Simulation summary

Within r²SCAN+rVV10, an m-HfO$_{2}$ (011) slab in vacuum (P21/c, 6 cation layers) (before adsorption) (remark: not checked against measurements) is found to have a d_1,2 (cation layers numbered from the surface, mean of both surfaces) of 1.243 Å, a d_2,3 (cation layers numbered from the surface, mean of both surfaces) of 2.293 Å and a d_3,4 (cation layers numbered from the surface, mean of both surfaces) of 1.435 Å. an m-Hf$_{0.5}$Zr$_{0.5}$O$_{2}$ (010) slab in vacuum (P21/c, 6 cation layers) (1 HCl adsorbed on each side of the slab per 27 Å² cell, alternating Hf and Zr cation planes) was studied in r²SCAN+rVV10 (remark: not checked against measurements; sensitive to the arrangement of H), where its d_1,2 (cation layers numbered from the higher-E$_{vac}$ surface) equals 2.604 Å, its d_2,3 (cation layers numbered from the higher-E$_{vac}$ surface) equals 2.613 Å, its d_3,4 (cation layers numbered from the higher-E$_{vac}$ surface) equals 2.599 Å, its d_4,5 (cation layers numbered from the higher-E$_{vac}$ surface) equals 2.611 Å and its d_5,6 (cation layers numbered from the higher-E$_{vac}$ surface) equals 2.606 Å. Within r²SCAN+rVV10, an m-ZrO$_{2}$ (111) slab in vacuum (P21/c, 5 cation layers) (each surface carrying 1 added HCl per 49 Å²) (remark: not checked against measurements) is found to have a d_1,2 (cation layers numbered from the surface, mean of both surfaces) of 2.845 Å and a d_2,3 (cation layers numbered from the surface, mean of both surfaces) of 2.850 Å. Within r²SCAN+rVV10, the 6-cation-layer rutile (P42/mnm) SnO$_{2}$(101) slab in vacuum (1 O removed per 27 Å² of each surface, with 2 Cl added in place of each) (remark: not checked against measurements) is found to have a d_1,2 (cation layers numbered from the surface, mean of both surfaces) of 2.659 Å, a d_2,3 (cation layers numbered from the surface, mean of both surfaces) of 2.651 Å and a d_3,4 (cation layers numbered from the surface, mean of both surfaces) of 2.652 Å. a free-standing (11-20) film of 3 cation layers cut from α (corundum, R-3c) Ga2O3 (indexed on a 5.0 × 5.0 × 13.4 Å cell, bare) was studied in r²SCAN+rVV10 (remark: not checked against measurements; it may have no barrier to the lower form; only metastable), where its d_1,2 (cation layers numbered from the surface, mean of both surfaces) equals 2.489 Å. a free-standing brookite TiO$_{2}$ nanosheet with (100) faces and 6 cation layers (indices in the a, b, c = 9.2, 5.4, 5.1 Å setting, adsorbate-free) was studied in r²SCAN+rVV10 (remark: not checked against measurements), where its d_1,2 (cation layers numbered from the surface, mean of both surfaces) equals 2.282 Å, its d_2,3 (cation layers numbered from the surface, mean of both surfaces) equals 2.219 Å and its d_3,4 (cation layers numbered from the surface, mean of both surfaces) equals 2.342 Å. Within r²SCAN+rVV10, a free-standing (110) film of 10 cation layers cut from rock salt (Fm-3m) MgO (2×2 cell, with 7 H2O taken up on each face per 50 Å² cell) (remark: not checked against measurements) is found to have a d_1,2 (cation layers numbered from the surface, mean of both surfaces) of 1.535 Å, a d_2,3 (cation layers numbered from the surface, mean of both surfaces) of 1.460 Å, a d_3,4 (cation layers numbered from the surface, mean of both surfaces) of 1.488 Å, a d_4,5 (cation layers numbered from the surface, mean of both surfaces) of 1.478 Å and a d_5,6 (cation layers numbered from the surface, mean of both surfaces) of 1.482 Å. an unsupported (10$\bar{1}$0) nanosheet of 6 cation layers taken from the wurtzite polymorph of ZnO (P6_3mc) (biaxial strain ε = +2%, bare surfaces) was studied in r²SCAN+rVV10 (remark: not checked against measurements), where its d_1,2 (cation layers numbered from the surface, mean of both surfaces) equals 2.631 Å, its d_2,3 (cation layers numbered from the surface, mean of both surfaces) equals 2.715 Å and its d_3,4 (cation layers numbered from the surface, mean of both surfaces) equals 2.724 Å. a free-standing (10-11) film of 3 cation layers cut from hexagonal (P-3m1) La2O3 (indices in the a, b, c = 3.9, 3.9, 6.1 Å setting, adsorbate-free) was studied in r²SCAN+rVV10 (remark: not checked against measurements; the film left that phase as it relaxed, and what it became depends on the search), where its d_1,2 (cation layers numbered from the higher-E$_{vac}$ surface) equals 3.018 Å and its d_2,3 (cation layers numbered from the higher-E$_{vac}$ surface) equals 3.372 Å. Within r²SCAN+rVV10, c-CeO$_{2}$(111) (fluorite, Fm-3m, free-standing slab, 5 cation layers) (each surface carrying 1 added H$_{2}$O per 51 Å²) (remark: not checked against measurements) is found to have a d_1,2 (cation layers numbered from the surface, mean of both surfaces) of 3.117 Å and a d_2,3 (cation layers numbered from the surface, mean of both surfaces) of 3.136 Å. an unsupported (10$\bar{1}$0) nanosheet of 6 cation layers taken from the wurtzite polymorph of AlN (P6_3mc) (1 adsorbed NH$_{3}$ per face in a 2×1 cell (31 Å²)) was studied in r²SCAN+rVV10 (remark: not checked against measurements), where its d_1,2 (cation layers numbered from the surface, mean of both surfaces) equals 2.689 Å, its d_2,3 (cation layers numbered from the surface, mean of both surfaces) equals 2.685 Å and its d_3,4 (cation layers numbered from the surface, mean of both surfaces) equals 2.686 Å.